## GeHg<sub>2</sub>O<sub>4</sub> (Fddd, No. 70)
r²SCAN+rVV10 results
ρ<sub>calc</sub>: 8.90 g/cm^3
ΔE vs. competing phases: 18 meV per atom
cohesive energy (E<sub>coh</sub>): 3.47 eV per atom